| crystal | space group | case | functional | calculated band gap [eV] |
|---|---|---|---|---|
| MoTiLi2O6 | #148 | using the Li2HfMoO6 cell parameters | PBEsol0 | 3.4 |
| disilicon dinitride oxide | #36 | - | DFT-LDA | 4.9 |
| antimony(III) iodide | - | sheet, biaxial in-plane strain ε = -0.8% | HSE06@PBE | 2.8 |
| AlInPAs | #25 | - | r2SCAN+D3(BJ) | 1.4 |